We ran PBEsol on PtPdGeSi (space group Pm, no. 6) (+2% [001] uniaxial strain, lateral dimensions fixed) and found that its DOS within ~0.2 eV of E_F is 0.271 states/eV per atom, its strain energy E_s is 4.394 meV/atom and its σ (uniaxial, tension positive) is 4.476 GPa.

When LaPdCuZn (space group R3m) (-1% biaxial strain in the (0001) plane) is calculated with HSE06, the computed bandgap energy is 0.0 eV.

When GaBN₂ (space group P3m1, no. 156) ((0001) biaxial strain, ε = -1%) is calculated with MACE-MPA-0 (machine-learned potential), the volume is 9 Å^3/atom.

When Ba2SrFe3O9 (space group P-3m1) (+0.75% shear strain between [11-20] and [1-100]) is calculated with r²SCAN+rVV10, the DOS within ~0.4 eV of E_F is 0.158 states/eV per atom, the DOS spin polarization near E_F is 31.16 % and the largest local magnetic moment (spin contribution) is 3.405 μB.

When ordered In₀.₅Ga₀.₅P₀.₂₅Sb₀.₇₅ (space group R-3m, no. 166) is calculated with SevenNet-0 (machine-learned potential), the formation enthalpy is 0.0 eV atom⁻¹.

We ran SCAN+rVV10 on C₇H₇BrN₂S (space group P-1, no. 2) (at p = 2 GPa) and found that its conduction-band effective mass is 2.42 m₀.

We ran BEEF-vdW on ordered Cd₀.₁₂₅Hg₀.₈₇₅Te (space group R3m, no. 160) (remark: doubtful: it includes the strain energy of another functional's geometry) and found that its formation enthalpy is -0.1 eV atom⁻¹.

When Mg2RuH6 (space group Fm-3m) is calculated with LDA, the conduction-band effective mass is 0.67 m₀.

When 10H-ZnS (space group P63mc) is calculated with LC-ωPBE, the computed minimum vertical band gap is 8.214 eV. In experiments on ZnS (β, zincblende, F-43m), the band gap is 3.84 eV.

When a two-dimensional crystal of cupric chloride (-2.4% in-plane uniaxial strain perpendicular to the shortest lattice vector) is calculated with r2SCAN, the cell parameter a is 3.311 angstrom, the b is 6.728 angstrom, the average nearest-neighbor distance is 2.282 angstrom, the height difference Δz between the highest and lowest atoms is 2.736 angstrom, the minimum first-shell distance around Cl is 2.282 angstrom and the maximum distance from Cl to its first-shell neighbors is 2.282 angstrom.

We ran HSE06 on y-yttrium pyrosilicate and found that its computed bandgap energy is 7.1 eV.

We ran PBEsol on TaTi2 (space group Fd-3m) and found that its formation enthalpy is 0.2 eV atom⁻¹.

We ran r²SCAN+rVV10 on ordered Ba₀.₅Sr₀.₅Tl₂O₂ (space group P2/m, no. 10) and found that its computed bandgap energy is 1.7 eV.

We ran r2SCAN on SmSF (space group P4/nmm, no. 129) (remark: doubtful: it includes the strain energy of another functional's geometry) and found that its formation enthalpy is -3.1 eV atom⁻¹.

We ran WC on AgHgSI (space group Pmma, no. 51) (+2.4% (001) biaxial strain, out-of-plane dimension fixed) and found that its direction-averaged hole mass m_h (harmonic mean) is 1.468 m₀.

When Y₃Cu₃AlIn₂ (space group Amm2, no. 38) (ordering with Amm2 symmetry, 33% of pairs unlike) is calculated with r2SCAN, the formation enthalpy is -0.5 eV atom⁻¹.

We ran HSE06 on TiNb₂Ru₄Al (space group R-3m, no. 166) ((0001) biaxial strain, ε = +2%) and found that its computed bandgap energy is 0.0 eV.

We ran r2SCAN on In₅AlP₅As (space group P3m1, no. 156) (same cell size and shape as Ga₅AlP₅As) and found that its conduction-band effective mass is 0.37 m₀.

When NaBi₂TaO₆ (space group R3, no. 146) (ordering with R3 symmetry, 50% of pairs unlike) is calculated with r2SCAN, the formation enthalpy is -2.0 eV atom⁻¹.

We ran r2SCAN on B1 chromium monocarbide (remark: doubtful) and found that its G_H is 109.0 GPa, its Hill-averaged Young's modulus is 288.7 GPa, its C11 is 414.0 GPa, its C12 is 202.4 GPa, its C44 is 111.3 GPa and its Voigt-Reuss-Hill Poisson ratio ν_VRH is 0.324.

We ran r2SCAN on Pb₄SnS₂Se₃ (space group R3m, no. 160) and found that its volume is 28 Å^3/atom.

We ran r2SCAN on Zr₃Pt₂NiGe₃ (space group P3m1, no. 156) ((11-20) biaxial strain, ε = +0.5%) (remark: doubtful) and found that its conduction-band effective mass is 1.15 m₀.

When ordered Cs₀.₅Rb₀.₅O (space group C2/c, no. 15) is calculated with LDA (remark: doubtful: it includes the strain energy of another functional's geometry), the formation enthalpy is -1.4 eV atom⁻¹.

We ran PET-MAD-S 1.6+D3(BJ) (machine-learned potential) on FrCsNaSb (space group P-3m1, no. 164) and found that its lowest zone-center optical phonon frequency (negative if imaginary) is 34.43 cm^-1.

When ordered Sn₀.₇₅Si₀.₇₅Ge₀.₅C (space group Cm, no. 8) is calculated with MACE-MPA-0 (machine-learned potential), the bulk modulus B_0 is 99 GPa.

We ran PBEsol on TiCoNiCu (space group Pmmm) and found that its formation enthalpy is -0.3 eV atom⁻¹.

We ran HSE06 on NbMnNiAl (space group F-43m, no. 216) (remark: doubtful: a missing or small moment may come from starting with too little spin, or none) and found that its formation enthalpy is 0.1 eV atom⁻¹.

When Ba₂CoZnN (space group P4/mmm, no. 123) is calculated with SevenNet-l3i5 (machine-learned potential) (remark: without LO-TO splitting), the ω_max(Γ) is 533 cm^-1.

We ran HSE06 on CeNiMg₃Al (space group Cmcm, no. 63) (remark: doubtful: it relaxed to a cell whose proportions differ from the given one's by over 8%) and found that its computed bandgap energy is 0.0 eV.

We ran HSE06 on Lu₃SnC (space group Pm-3m, no. 221) and found that its volume is 22 Å^3/atom.

When Sb₂GaPAs₂ (space group Imm2, no. 44) is calculated with PBEsol, the formation enthalpy is 0.0 eV atom⁻¹.

We ran r2SCAN on Al₈SiCN₄S₂ (space group Amm2, no. 38) (-1.5% uniaxial deformation along [100]) and found that its cell parameter a is 6.727 angstrom, its b is 6.760 angstrom, its c-axis length is 9.621 angstrom, its calculated density is 2.855 g/cc, its average nearest-neighbor distance is 2.006 angstrom and its minimum first-shell distance around Si is 2.265 angstrom.